{"compound": "sodium zinc orthosilicate (Na2ZnSiO4)", "space_group": "Pc, monoclinic", "method": "r2SCAN meta-GGA", "r2SCAN electronic dielectric constant": 2.64}
{"compound": "InSn2Sb", "space_group": "I-42d", "method": "r2SCAN+rVV10", "shear modulus of elasticity [GPa]": 21, "tensile modulus [GPa]": 54}